Pt7Ag2 in P-31m / EAM (force field) / frequency of the lowest Γ-point optical mode (negative values denote imaginary frequencies): 64.50 cm⁻¹
tantalum zirconium sulfide (TaZrS4) in P2/m, no. 10, neutral V_{Zr} center, 24-atom simulation cell / HSE06+D3(BJ) / density of states within about 0.4 eV of the Fermi energy: 0.016 states/eV per atom
Ti5Al2N3 in R-3m, neutral Ti vacancy (site 1 of 3), 40-atom cell, from the pure elements / SevenNet-0 (machine-learned potential) / defect formation enthalpy ΔHf: 3.99 eV
TiMo4 in R-3m, Sc substituting for Ti, 1 in 7 / MACE-MPA-0 (machine-learned potential) / energy of substitution: 0.86 eV
Pb2SnSeTe2 in P3m1, no. 156, (11-20) surface plane, slab thickness = 6.7 Å / HISS+SOC / VBM depth below vacuum: 4.90 eV
YLuNi2In4 intermetallic in Amm2, no. 38 / GGA-PBEsol / aggregate compressional wave velocity VP: 4.177 km/s / isotropic aggregate VS: 2.265 km/s / Debye temperature ΘD from the average sound velocity: 278.4 K
tungsten iridium oxide (WIrO4) in Cmmm, no. 65, (010) surface plane, slab thickness = 10.0 Å / r²SCAN / vacuum work function: 4.60 eV
lithium tin sulfide (LiSnS2) in R-3m, no. 166, neutral V_{Li} center, 28-atom simulation cell / MS2 / density of states within about 0.4 eV of the Fermi energy: 0.348 states/eV per atom
Pt3Cu intermetallic in P4/mmm, no. 123, (110) surface plane, slab thickness = 3.9 Å / HSE (remark: doubtful: it includes the strain energy of another functional's geometry) / surface energy γ: 2.04 J/m2
γ-H4NBr / PET-MAD-S 1.6+D3(BJ) (machine-learned potential) / GH: 14.24 GPa / E_Hill: 33.74 GPa / single-crystal elastic constant C11: 36.39 GPa / single-crystal elastic constant C12: 9.95 GPa / single-crystal elastic constant C13: 8.18 GPa / single-crystal elastic constant C33: 35.32 GPa
La2IrAu3Ga4 intermetallic in P-4m2, no. 115, neutral Au_{Ga} center (site 2 of 3), 30-atom simulation cell / BEEF-vdW / density of states within about 0.4 eV of the Fermi energy: 0.598 states/eV per atom
cobalt zinc antimonide (CoZnSb) in F-43m, no. 216, P_{Sb} center, on 1 of 8 sublattice sites / r²SCAN / density of states within about 0.4 eV of the Fermi energy: 0.695 states/eV per atom
TiWCN in P3, no. 143 / r²SCAN / unit-cell edge length a: 5.133 Å / lattice parameter c: 5.686 Å
Zr4PtGa intermetallic in I422, no. 97, Y_{Zr} center, on 1 of 16 sublattice sites / rev-vdW-DF2 / density of states within about 0.4 eV of the Fermi energy: 1.117 states/eV per atom
La2Cu3PtGe4 in P-4m2 / GGA-PBEsol / density of states within about 0.4 eV of the Fermi energy: 0.425 states/eV per atom
rubidium palladium phosphide (Rb2PdP2) in Cmcm, no. 63, (100) surface plane, slab thickness = 13.0 Å / MS0 / VBM depth below vacuum: 2.09 eV
Sr4BiTe2Br in I4/mmm, no. 139 / MACE-MPA-0+D3(BJ) (machine-learned potential) / average volume per atom: 36.2 Å³ per atom
Pt7Ag5 intermetallic in C2/m, no. 12 / GGA-PBEsol / average volume per atom: 15.5 Å³ per atom
VHf2Se4S2 in C2/m / r²SCAN+rVV10 / formation energy: -1.37 eV/atom
PdHgRh2O6 in Cmmm, N substituting for O (2-fold site), 1 in 18 / r²SCAN+D3(BJ) / density of states within about 0.4 eV of the Fermi energy: 0.483 states/eV per atom
Co21B6Sn2 in Fm-3m, no. 225, Mn_{Co} center (12-fold site), on 1 of 21 sublattice sites / GGA-PBEsol / unit-cell edge length a: 10.41 Å / average bond length at the dopant site (12 nearest neighbors): 2.471 Å / change in average atomic volume: -0.647 %
TiGeO4 in I-4m2, no. 119, (100) surface plane, slab thickness = 3.7 Å / r²SCAN / VBM depth below vacuum: 8.46 eV
TaNbWMo intermetallic in F-43m, no. 216 / PET-MAD-S 1.6 (machine-learned potential) / incompressibility: 164 GPa
Ga5AlP5As in P1 / HLE17 / theoretical widest DOS gap near the Fermi level EF: 1.325 eV / theoretical electronic gap between occupied and empty levels: 1.325 eV
manganese copper sulfide (Mn4CuS8) in F-43m, no. 216, (001) surface plane, slab thickness = 13.8 Å / HSEsol (remark: not the ground state; doubtful: this k-mesh is coarse for a metal) / vacuum work function: 5.74 eV
Ir4Co intermetallic, (0001) film, ~11 Å slab cut parallel to {111} of the cubic parent structure, with Pt occupying the outermost Ir sites / LDA+SOC / vacuum work function: 5.92 eV
FeCoPt2 intermetallic in Cm, no. 8, (010) surface plane, slab thickness = 8.0 Å / GGA-PBEsol / density of states within about 0.2 eV of the Fermi energy: 1.011 states/eV per atom / spin polarisation of the electronic states near the Fermi level: -60.63 % / max. atomic spin moment ms: 3.110 Bohr magnetons
pyrite-type GeN2 in Pa-3 / SCAN / theoretical widest DOS gap near the Fermi level EF: 2.910 eV / theoretical electronic gap between occupied and empty levels: 2.910 eV
TaNb2Co9 intermetallic, (0001) film, ~12 Å thick, indexed on the ordered crystal's axes, outermost Co replaced by Al / HSE / magnetic moment: 0.50 μ_B/atom
Cr4CP3 in C2, no. 5 / GGA-PBEsol / average volume per atom: 10.7 Å³ per atom
tungsten titanium oxide (WTi2O6) in C222, no. 21, Sc_{W} center, on 1 of 4 sublattice sites / optB88-vdW (remark: doubtful: it includes the strain energy of another functional's geometry) / energy of substitution: -6.49 eV
Ru5Ni3 intermetallic in P3m1, no. 156 / r²SCAN / density of states within about 0.4 eV of the Fermi energy: 1.154 states/eV per atom